DFT results

amorphous gallium zinc oxide with an atomic Ga:Zn ratio of 5:1, O atom (bonded to 3 Ga; 3.57 Å from the defect) at interstitial H (charge +1; as a hydroxyl; nearest metals Ga at 2.3 Å, Ga at 2.4 Å, Ga at 2.6 Å, Zn at 2.6 Å and Ga at 3.1 Å); HSE06 on r²SCAN geometries (remark: such values missed their lab check; a learned potential made the glass); quadrupole coupling C_Q of ¹⁷O 6.21 MHz
reaction iPr-amd* → CH3CH(CH3)NC(CH3)NC(CH3)CH3* + H* on Al-terminated NiAl(100), iPr-amd: N,N'-diisopropylacetamidinate; RPBE//rev-vdW-DF2; activation barrier from the adsorbed reactant 1.07 eV
reaction Ni(CO)* → Ni* + CO* on Ni/Si-terminated NiSi(010) (axes b < a < c); optB88-vdW//rev-vdW-DF2 (remark: this method puts whole depositions too far uphill); reaction energy (each species adsorbed separately) 0.45 eV
AlCV2 (P63/mmc), Mn+1AXn (MAX) phase, pulled along [0001], remaining stress components fully relaxed; r2SCAN (remark: not checked against measurements); engineering tensile strain at the peak stress 20 %
interstitial hydrogen in amorphous indium tin zinc oxide (In:Sn:Zn = 3:1:2); HSE06 (remark: a learned potential made the glass; not checked against measurements; the RPA puts such levels lower in energy; some of its traps are shallow in r2SCAN, and may ionise in a larger cell); standard deviation over samples of the transition level (+1/-1, between each charge's most stable site) 0.13 eV
the aqueous equilibrium [MoO(OH)3(H2O)] + C6H6O2 ⇌ [MoO(C6H4O2)(OH)(H2O)] + 2 H2O, ligand, in any protonation state: catecholate; r²SCAN-D4/SMD//B3LYP-D4 with no outer waters (remark: not checked against measurements, and ωB97M-V/SMD's mean absolute error on binding constants is 9.3 log units); log10 of the equilibrium constant at 25 °C 4.9
the reaction Nb(CH3)3Cl2* → Nb(CH3)3Cl* + Cl* on Si-terminated NbSi2(10-12) precovered with 9.8 H per nm², 1.53 nm² cell; optB88-vdW//rev-vdW-DF2 (remark: the same calculation in rev-vdW-DF2 missed its lab check on clean surfaces' barriers; the layer rearranges into a higher form than its reference, and a lower one may exist; the saddle has no imaginary mode on a rigid slab; the surface itself rearranges); activation barrier from the adsorbed reactant 0.49 eV
HfZrO4 (Pc), Mg on Hf's site next to a vacancy of O, polar orthorhombic phase, Hf and Zr in alternate (001) planes, charge -1, spin 1/2, on the O site with 2 Hf and 1 Zr at a mean 2.11 Å, about C1 symmetry, nucleus: Zr with 6 O at 2.02 to 2.23 Å, with the most spin; HSE06 (remark: the isotropic part lacks core polarization); axial ⁹¹Zr hyperfine coupling b (A∥ = a + 2b) -12.0 MHz
low-cristobalite SiO2(101) (single-silanol coverage: 4.9 nm⁻²), band of the antisymmetric deformation of CH3 bonded to C (6 modes per cell) at the reacting site after the step O-HfCl3* + tBuOH → O-HfCl2(OtBu)* + HCl (earlier: HfCl4 binds at O-H and loses Cl as HCl), cell area 1.6 nm²; PBEsol (remark: not checked against measurements; the product may have lower forms; rough, from few k-points); infrared intensity (per cell, summed over both in-plane directions) 9.8 km/mol
amorphous indium zinc oxide with an atomic In:Zn ratio of 1:5, O atom (bonded to 2 In and 2 Zn; 3.25 Å from the defect) at interstitial H (charge -1; as H on metal; nearest metals Zn at 1.7 Å, In at 1.9 Å, Zn at 2.7 Å, Zn at 2.8 Å and Zn at 3.0 Å); r2SCAN (remark: not checked against measurements; a learned potential made the glass; usually not the lowest form at this charge; includes a lasting rearrangement of the glass; without the cell's charged background, about 0.2 eV higher per unit of positive charge; with the core hole its sign may differ); initial-state O 1s binding-energy shift (relative to its element's mean in the defect-free film) 0.19 eV; initial-state O 1s binding-energy shift (relative to the same atom without the defect) 0.03 eV
zinc blende AlN with Li on 4.17% of the cation sites and P on 4.17% of the cation sites, stress-free, one quasi-random Al44Li2P2N48 cell; r²SCAN+rVV10 (remark: not checked against measurements); lattice constant a 4.359 Å
wurtzite-type Al0.75Y0.25N(0001) capacitor with Ta-terminated TaC(111) electrodes at zero bias, single-domain film of 8 cation layers, zigzag-chain ordering of the minority cation, abrupt interfaces, rocksalt TaC coherently strained to the film; LDA on r²SCAN+rVV10 geometries (remark: not checked against measurements; the electrode is strained by up to 6.2%); out-of-plane electric field in the film (negative if it opposes the polarization) 1.4 MV/cm
BAs (F-43m), Y on B's site at the coherent twin boundary on (111), a rotation twin, charge 0; HSE06 on r²SCAN geometries (VASP) (remark: not checked against measurements); segregation energy (on the site nearest the fault plane, negative if bound) 0.037 eV; segregation energy (on the lowest site near the fault, negative if bound) -0.214 eV
single Nb adatom on the Al(111) surface; transition-state theory on r²SCAN+rVV10 (remark: this method missed its lab check on barriers; functionals disagree on its spin); rate per path of hopping in the easiest direction (25 °C) 7.6e+09 s⁻¹; rate per path of hopping in the easiest direction (100 °C) 2.4e+10 s⁻¹; rate per path of hopping in the easiest direction (250 °C) 9.2e+10 s⁻¹
initially bare W(110), after adsorbing 3.5 N per nm², 0.85 nm² cell; RPBE//r²SCAN+rVV10 (remark: r2SCAN+rVV10 missed its lab check on level shifts); work function 4.84 eV; change in work function from the unmodified surface 0.20 eV
second transition state (TS2) on the pathway in which HF2⁻ attacks SiF3-OSiH3 (a cluster representing SiO2) in water and breaks its Si–O bond, 6 further explicit waters, etchant at 1 mol/L, associative path; at this point: Si-F forms and H transfer; ωB97M-V/SMD//B3LYP-D4; Si-O Wiberg bond order (bond to the leaving group) 0.64; intrinsic atomic orbital charge on the central Si 2.02 e; intrinsic atomic orbital charge on the leaving O -1.01 e; Si-F Wiberg bond order (forming bond) 0.07
(-111) facet of monoclinic HfO2, bare before replacement of O by 2 F at 10.7 nm⁻², recoil ejection of HfF5 from the surface, kick along the outward normal to the group HfF5 as a whole with ligands that it shared with its neighbours, which has 2 Hf-F and 3 F-Hf bonds to the surface and whose Hf lies 1.89 Å below the highest atom, 1.31 nm² cell at 0 K, one trajectory after a recoil of 8.789 eV, the departing fragment being the kicked atoms with any ligands that hung on them, less any that have broken away; r²SCAN molecular dynamics (remark: may be off, as the trajectory didn't conserve energy well); magnetic moment within the departing fragment's atomic spheres (at 23.04 fs) 0.00 μB; magnetic moment within the departing fragment's atomic spheres (at 47.04 fs) 0.00 μB; magnetic moment within the departing fragment's atomic spheres (at 80.04 fs) 0.00 μB; magnetic moment within the departing fragment's atomic spheres (at 121.62 fs) 0.00 μB; magnetic moment within the departing fragment's atomic spheres (at 177.3 fs) 0.00 μB; magnetic moment within the departing fragment's atomic spheres (at 242.74 fs) 0.00 μB
the second transition state in the aqueous cleavage of the Si-N bond of Si(NH2)2F-NHSiH3 (a cluster model of silicon nitride) by OH⁻, 6 further explicit waters, etchant at 1 mol/L, associative path; at this point: H transfer; ωB97M-V/SMD//B3LYP-D4; Si-N Wiberg bond order (bond to the leaving group) 0.49; intrinsic atomic orbital charge on the central Si 1.79 e; intrinsic atomic orbital charge on the leaving N -1.05 e
a bilayer of GaSe-type GaInS2 (S-Ga-In-S from the bottom) on GaSe with its upper layer shifted 7/12 of the cell's long diagonal from AbbA AccA stacking, sites lettered from the bottom, anions in capitals, strained to a common lattice, AbbA BaaB is at 1/3; r²SCAN+rVV10 (remark: not checked against measurements); energy relative to AbbA BaaB stacking 9.80 meV per unit cell; interlayer spacing between the facing atomic planes 3.277 Å; electrostatic potential step (vacuum above minus below) -391.0 mV
rhombohedral Sb2Te3 (R-3m), B_Te, at the 6c position, 3 × Sb at ⟨d⟩ = 3.00 Å; HSE06; distance from the B atom to its nearest neighbour, Sb (charge -1) 2.29 Å; displacement of the B atom from the lattice site (charge -1) 2.13 Å; distance from the B atom to its nearest neighbour, Te (charge -3) 2.27 Å; displacement of the B atom from the lattice site (charge -3) 1.95 Å
metal-ferroelectric-metal stack of (001)-oriented Pca2_1 Hf0.5Zr0.5O2 and Ir(001) electrodes at zero bias, single-domain ordered-alloy film of 8 cation layers, abrupt interfaces, fcc-Ir coherently strained to the film, cubic fluorite as the polarization reference; PBEsol with a finer k-mesh on r²SCAN+rVV10 geometries (remark: the same calculation in HSE06 missed its lab check; the electrode is strained by up to 7.4%; an electrode reconstructed); hole barrier (interface that the polarization points toward) 1.41 eV
heavily doped β-Ga2O3 (C2/m) in which V occupies 1.67% of the Ga positions (N_V = 6.3×10²⁰ cm⁻³), periodically repeated neutral dopants, site with 6 O neighbors, r2SCAN lattice constants of the pristine host, no SOC; r2SCAN (remark: not checked against measurements); magnetic moment per dopant 2 μB; magnetic moment on V 1.85 μB; magnetic moment on V's neighbors -0.03 μB
In-Ga-Zn oxide (amorphous, 4:1:1 metal atomic ratio), In atom (bonded to 5 O at 2.05 to 2.26 Å), quenched sample no. 7, free of defects; r²SCAN with semicore states (remark: such values missed their lab check, which had only other elements; a learned potential made the glass); quadrupole coupling C_Q of ¹¹⁵In -209 MHz
diffusion of the pair of substitutional Ge and a vacancy on Al sites in bulk L12 Al3Sc; PBEsol (remark: not checked against measurements); migration barrier 1.15 eV
protonolysis reaction HfFI3(g) + HI(g) → HfI4(g) + HF(g); transition-state theory with Eckart tunneling on ωB97M-V//ωB97X-D3(BJ) (remark: this method missed its lab check on rates); log10 of the rate constant in cm³ molecule⁻¹ s⁻¹ (100 °C, high-pressure limit) -20.9; log10 of the rate constant in cm³ molecule⁻¹ s⁻¹ (200 °C, high-pressure limit) -19.4; log10 of the rate constant in cm³ molecule⁻¹ s⁻¹ (300 °C, high-pressure limit) -18.4; log10 of the rate constant in cm³ molecule⁻¹ s⁻¹ (400 °C, high-pressure limit) -17.7
CHCHC on Ru(0001) with 9.8 preadsorbed O atoms per nm², surface cell area 1.02 nm²; optB88-vdW//rev-vdW-DF2 (remark: the same calculation in rev-vdW-DF2 missed its lab check on clean surfaces); formation energy (against CH4(g) and H2(g)) 3.97 eV; change in adsorption energy from the clean surface (positive if weaker) 1.28 eV
MoCl4* dissociation to MoCl3* + Cl* on Al/Mo(321) with 5.4 Al atoms/nm², surface cell area 1.11 nm²; optB88-vdW//rev-vdW-DF2 (remark: the same calculation in rev-vdW-DF2 missed its lab check on clean surfaces' barriers; it may split as it lands); activation barrier from the adsorbed reactant 0.11 eV
Al(CH3) on Al/Rh-terminated RhAl(110) in the presence of preadsorbed chlorine (4.0 × 10¹⁴ atoms/cm²), surface cell area 1.01 nm²; rev-vdW-DF2 (remark: this method missed its lab check on clean surfaces); formation energy (against Al(s), CH4(g) and H2(g)) -0.87 eV; change in adsorption energy from the clean surface (positive if weaker) 0.09 eV
cluster of 2 cobalt atoms on bare bixbyite-structured In2O3(111), most stable structure found, including reactions with the surface; HSE06+D3(BJ)//r²SCAN+rVV10 (remark: the same calculation in r2SCAN+rVV10 missed its lab check; it reacts with the surface, and a lower structure may well be missing); binding energy per atom against isolated adatoms (positive if bound) 0.05 eV; binding energy per atom against free atoms (positive if bound) 2.72 eV
AlHf (Cmcm), V_Hf–C_i; LAK + defect scattering theory (remark: not checked against measurements; only metastable, as the same atoms are lower as a pair); residual resistivity in the dilute limit (averaged over directions) 46.1 μΩ cm per at.%
Si-terminated bare CoSi2(111) surface (outermost trilayer Si-Co-Si), surface Si atom (bonded to 3 Co and 2 Si, and to N of the adsorbate; 0.1 Å above the adsorbate-free surface's top heavy atom; one of 3 alike) beside intact adsorbed ZrCp(NMe2)3, θ = 0.91 nm⁻²; PBEsol ΔSCF on r²SCAN+rVV10 geometries (remark: its lab check passed, but had no case like this; partly dissociated, with a bond stretched by over 18%); core-level Si 2p3/2 binding energy (from the Fermi level, calibrated to one measured line) 99.55 eV; core-level Si 2p3/2 binding-energy shift (relative to the substrate's own line) -0.02 eV
amorphous indium zinc oxide with an atomic In:Zn ratio of 2:1, O atom (bonded to 3 In and 1 Zn; 3.76 Å from the defect) at interstitial H (charge +1; as a hydroxyl; nearest metals Zn at 2.5 Å, In at 2.6 Å, In at 2.6 Å, Zn at 2.7 Å and In at 2.8 Å); LAK on r²SCAN geometries (remark: such values missed their lab check; a learned potential made the glass); quadrupole coupling C_Q of ¹⁷O -1.72 MHz